First-principles data

| compound | symmetry | system | functional | volume per atom [A^3/atom] |
|---|---|---|---|---|
| ordered MgZnSn0.5Si0.5O4 | C2/m, No. 12 | - | HSE06 hybrid DFT | 10.5 |
| B1 Ga1 P2 | P-4m2, No. 115 | biaxially strained by -1.2% in the (110) plane | DFT (PBEsol) | 15.2 |